Computed values

According to DFT-PBEsol, the band of the O-H stretch of weakly hydrogen-bonded OH bonded to Si (4 modes per cell) at the reacting site before the step O-MoOCl3* + H → O-MoOCl2* + HCl (earlier: MoOCl4 binds at O-H and loses Cl as HCl) on α-cristobalite SiO2(101) surface with 4.9 single silanol groups per nm² (1.6 nm² cell) has a bond length averaged over the stretching bonds of 0.978 Å.
At the DFT-PBEsol level, the band of the symmetric C-H stretch of CH2 bonded to C and Zn (one mode per cell) at the reacting site after the step O-H* + ZnEt2 → O-ZnEt* + C2H6 on a-InGaZnO4 surface at a coverage of 6.9 OH/nm² (1.2 nm² cell) (remark: one small patch, and a learned potential made the glass; the product may have lower forms) shows a bond length averaged over the stretching bonds of 1.105 Å.
According to DFT-PBEsol, the band of the antisymmetric Si-C stretch of CH3 bonded to Si (mixed with the rock of CH3 bonded to Si; 2 modes per cell) at the reacting site after the step O-H* + SiMe3(NMe2) → O-SiMe3* + HNMe2 on La2O3(0001) (hexagonal, hydroxylated, 10.0 OH/nm²) (1.2 nm² cell) (remark: one of several forms of this termination; the product may have lower forms) has a bond length averaged over the stretching bonds of 1.883 Å.
At the r2SCAN+rVV10 level, the band of the symmetric Mo-F stretch of F bonded to Co and Mo (one mode per cell) at the reacting site after the step MoF6 → MoF5* + F* on clean (0001) surface of cobalt (0.8 nm² cell) (remark: the product may have lower forms) shows a bond length averaged over the stretching bonds of 1.940 Å and an interatomic force constant along the bond axis, from the Cartesian Hessian of 14.5 eV/Å².
At the r2SCAN+rVV10 level, the band of the antisymmetric Si-C stretch of CH3 bonded to Si (mixed with the rock of CH3 bonded to Si; 2 modes per cell) at the reacting site after the step O-H* + SiMe3(NMe2) → O-SiMe3* + HNMe2 on hydroxyl-terminated bixbyite Y2O3(111) with 3.1 bridging OH groups per square nanometer (1.9 nm² cell) (remark: the product may have lower forms) shows a bond length averaged over the stretching bonds of 1.876 Å, an interatomic force constant along the bond axis, from the Cartesian Hessian of 14.1 eV/Å² and a relative contribution of the named vibration to the band of 55 %.
According to r2SCAN+rVV10, the band of the antisymmetric Ir-O stretch of O bonded to three Ir (2 modes per cell) at the reacting site after the step RuO4 → RuO3* + O* on clean (111) surface of iridium (1.0 nm² cell) (remark: the product may have lower forms) has a bond length averaged over the stretching bonds of 2.043 Å and an interatomic force constant along the bond axis, from the Cartesian Hessian of 8.1 eV/Å².
At the rev-vdW-DF2 level, the band of the symmetric N-H stretch of NH2 bonded to Hf (3 modes per cell) at the reacting site after the step N-HfCl(NH2)2* + NH3 → N-Hf(NH2)3* + HCl (earlier: HfCl4 binds at N-H and loses Cl as HCl, then NH3 replaces the grafted group's Cl with NH2, releasing HCl (twice)) on β-Si3N4(0001) covered with NH2 (6.0 nm⁻²) and NH (6.0 nm⁻²) (1.5 nm² cell) (remark: the product may have lower forms) shows a bond length averaged over the stretching bonds of 1.023 Å.
According to r2SCAN+rVV10, the band of the C-H stretch of CH bonded to two C and two Mo (the higher in wavenumber of 2 such; one mode per cell) at the reacting site after the step aniline → NHPh* + H* (aniline dissociates at a bond to H) on bare Mo(110) (1.1 nm² cell) (remark: the product may have lower forms) has a bond length averaged over the stretching bonds of 1.087 Å and an interatomic force constant along the bond axis, from the Cartesian Hessian of 31.8 eV/Å².
According to DFT-PBEsol, the band of the Hf-O stretch of O bonded to two Al and Hf (mixed with the Al-O stretch of O bonded to two Al and Hf; one mode per cell) at the reacting site before the step O-HfCl3* + H2O → O-HfCl2(OH)* + HCl (earlier: HfCl4 binds at O-H and loses Cl as HCl) on hydroxylated α-Al2O3(0001) slab bearing 15.3 bridging OH per square nanometer of surface (1.4 nm² cell) has a bond length averaged over the stretching bonds of 1.979 Å.
According to rev-vdW-DF2, the band of the Hf-N stretch of NH bonded to Hf and Si (one mode per cell) at the reacting site after the step N-H* + HfCl4 → N-HfCl3* + HCl on Si(100)-(2×1), with one NH2 and one H on each dimer, and every NH2 on the same side of the row (1.2 nm² cell) (remark: the product may have lower forms) has a bond length averaged over the stretching bonds of 2.008 Å.
At the rev-vdW-DF2 level, the band of the Hf-O stretch of O bonded to Hf and two Ru (one mode per cell) at the reacting site after the step HfCl4 → HfCl3* + Cl* on Ru(0001) + 1/4 ML O (hcp hollows, 2×2) (1.0 nm² cell) (remark: the product may have lower forms) shows a bond length averaged over the stretching bonds of 1.955 Å.
At the r2SCAN+rVV10 level, the band of the antisymmetric C-H stretch of CH3 bonded to N (the higher in wavenumber of 2 such; 2 modes per cell) at the reacting site after the step SiMe3(NMe2) → SiMe3* + NMe2* on adsorbate-free β-Ga2O3(010) surface (1.4 nm² cell) (remark: the product may have lower forms) shows a bond length averaged over the stretching bonds of 1.089 Å and an interatomic force constant along the bond axis, from the Cartesian Hessian of 31.0 eV/Å².
According to DFT-PBEsol, the band of the Ga-O stretch of O bonded to Ga and Si (mixed with the Si-O stretch of O bonded to Ga and Si; one mode per cell) at the reacting site after the step O-H* + SiMe3(NMe2) → O-SiMe3* + HNMe2 on GaAs(110) surface with each top-layer Ga capped by one OH and each top-layer As by one H (1.4 nm² cell) (remark: the product may have lower forms) has a bond length averaged over the stretching bonds of 1.809 Å.
At the r2SCAN+rVV10 level, the band of the C-F stretch of CF bonded to C and two F (one mode per cell) at the reacting site after the step OH* + CF3COOH → O2CCF3* + H2O on hydroxylated monoclinic HfO2(-111) slab carrying 2.3 bridging and 2.3 terminal OH groups per square nanometer (1.3 nm² cell) (remark: the product may have lower forms) shows a bond length averaged over the stretching bonds of 1.337 Å, an interatomic force constant along the bond axis, from the Cartesian Hessian of 25.5 eV/Å² and a relative contribution of the named vibration to the band of 68 %.
According to r2SCAN+rVV10, the band of the symmetric C-H stretch of CH3 bonded to N (2 modes per cell) at the reacting site after the step Si-H* + Hf(NEtMe)4 → Si-Hf(NEtMe)3* + HNEtMe on hydrogen-terminated Si0.5Ge0.5(100) (2×1 reconstruction, one hydrogen atom at each end of every dimer) (1.2 nm² cell) (remark: one random arrangement of the alloy; the product may have lower forms) has a bond length averaged over the stretching bonds of 1.103 Å and an interatomic force constant along the bond axis, from the Cartesian Hessian of 27.2 eV/Å².
According to DFT-PBEsol, the band of the antisymmetric Ge-B stretch of BH2 bonded to two Ge (mixed with the motion of the slab's own bonds; one mode per cell) at the reacting site after the step B2H6(g) → BH3* + BH3(g) (at two bonded surface atoms (bare Ge and bare Ge)) on otherwise hydrogen-terminated Ge(110) surface (1.4 nm² cell) (remark: the product may have lower forms) has a bond length averaged over the stretching bonds of 2.234 Å.
At the rev-vdW-DF2 level, the band of the Hf-O stretch of O bonded to Hf and three Mg (mixed with the Mg-O stretch of O bonded to Hf and three Mg; skeletal bend at Mg bonded to six O; one mode per cell) at the reacting site after the step O-H* + HfCl4 → O-HfCl3* + HCl on MgO(111) covered with bridging OH at 13.1 per square nanometre (0.9 nm² cell) (remark: the product may have lower forms) shows a bond length averaged over the stretching bonds of 1.938 Å.
At the rev-vdW-DF2 level, the band of the Mo-O stretch of OH bonded to Mo and Zn (mixed with the skeletal bend at Zn bonded to four O; one mode per cell) at the reacting site after the step O-H* + MoO2Cl2 → O-MoO2Cl* + HCl on hydroxylated wurtzite ZnO(0001) (5.6 bridging OH/nm²) (1.1 nm² cell) (remark: the slab has an unscreened polarization field; the product may have lower forms) shows a bond length averaged over the stretching bonds of 2.055 Å.
At the r2SCAN+rVV10 level, the band of the symmetric N-H stretch of NH2 bonded to Hf (2 modes per cell) at the reacting site before the step N-H* + N-Hf(NH2)3* → (N)2Hf(NH2)2* + NH3 (earlier: HfCl4 binds at N-H and loses Cl as HCl, then NH3 replaces the grafted group's Cl with NH2, releasing HCl (three times)) on AlN(10-10) surface with each top-layer Al capped by one NH2 and each top-layer N by one H (0.9 nm² cell) shows a bond length averaged over the stretching bonds of 1.013 Å and an interatomic force constant along the bond axis, from the Cartesian Hessian of 41.4 eV/Å².
At the rev-vdW-DF2 level, the band of the Mo-F stretch of F bonded to Mo and W (mixed with the W-F stretch of F bonded to Mo and W; 2 modes per cell) at the reacting site after the step MoF6 → MoF5* + F* on clean (110) surface of tungsten (1.1 nm² cell) (remark: the product may have lower forms) shows a bond length averaged over the stretching bonds of 2.042 Å.
At the r2SCAN+rVV10 level, the band of the Zr-O stretch of O bonded to Hf and Zr (mixed with the antisymmetric Zr-O stretch of O bonded to Hf and three Zr; one mode per cell) at the reacting site after the step O-HfCl3* + H2O → O-HfCl2(OH)* + HCl (earlier: HfCl4 binds at O-H and loses Cl as HCl) on (-111) facet of monoclinic ZrO2 hydroxylated to 4.5 bridging OH sites per nm² (1.3 nm² cell) (remark: the product may have lower forms) shows a bond length averaged over the stretching bonds of 1.994 Å and an interatomic force constant along the bond axis, from the Cartesian Hessian of 12.1 eV/Å².
At the DFT-PBEsol level, the band of the antisymmetric C-H stretch of CH3 bonded to N (4 modes per cell) at the reacting site after the step SiMe3(NMe2) → SiMe3* + NMe2* on clean (111) surface of silver (1.2 nm² cell) (remark: the product may have lower forms) shows a bond length averaged over the stretching bonds of 1.112 Å.